{"compound": "Sr2NbO4", "space_group": "I4/mmm", "method": "HSE06", "elastic constant C33 [GPa]": 242.8, "elastic constant C44 [GPa]": 56.93, "Poisson's ratio (Hill average)": 0.306, "longitudinal speed of sound in a polycrystal [km/s]": 6.321, "transverse speed of sound in a polycrystal [km/s]": 3.341, "elastic Debye temperature [K]": 456.0}
{"compound": "NaBO2", "space_group": "I-42d", "method": "PBEsol", "elastic constant C33 [GPa]": 186.9, "elastic constant C44 [GPa]": 114.1, "Poisson's ratio (Hill average)": 0.245, "longitudinal speed of sound in a polycrystal [km/s]": 9.282, "transverse speed of sound in a polycrystal [km/s]": 5.392, "elastic Debye temperature [K]": 873.2}
{"compound": "ordered Ba0.5Sr0.5F2", "space_group": "P4/mmm", "method": "PBEsol", "elastic constant C33 [GPa]": 113.4, "elastic constant C44 [GPa]": 28.23, "Poisson's ratio (Hill average)": 0.309, "longitudinal speed of sound in a polycrystal [km/s]": 4.747, "transverse speed of sound in a polycrystal [km/s]": 2.498, "elastic Debye temperature [K]": 319.9}
{"compound": "ordered W0.25Mo0.75N", "space_group": "P3m1", "method": "PBEsol", "elastic constant C33 [GPa]": 647.4, "elastic constant C44 [GPa]": 42.60, "Poisson's ratio (Hill average)": 0.396, "longitudinal speed of sound in a polycrystal [km/s]": 6.287, "transverse speed of sound in a polycrystal [km/s]": 2.611, "elastic Debye temperature [K]": 389.4}